First-principles data

Q: What does PBEsol+DMFT give for Rb2LiFeF6 (Fm-3m)?
A: The largest lasting moment of a d shell in the paramagnet is 4.807 μB and the largest instantaneous moment of a d shell is 4.825 μB.

Task: estimate the PBEsol+DMFT result for B substituting for N (next to 6 Ta) in Ta2NbCN2 (P3m1) (1 in 8).
Answer: largest lasting moment of a d shell in the paramagnet 0.101 μB and largest instantaneous moment of a d shell 1.623 μB

Q: What does PBEsol+DMFT give for the (100) face of NiFeCaAs2 (I-4m2) (4.0 Å film) (remark: not the ground state)?
A: The largest lasting moment of a d shell in the paramagnet is 2.284 μB and the largest instantaneous moment of a d shell is 2.549 μB.

Q: What does PBEsol+DMFT give for the (101) surface of MnAl (I41/amd) (6.6 Å film)?
A: The largest lasting moment of a d shell in the paramagnet is 3.461 μB and the largest instantaneous moment of a d shell is 3.596 μB.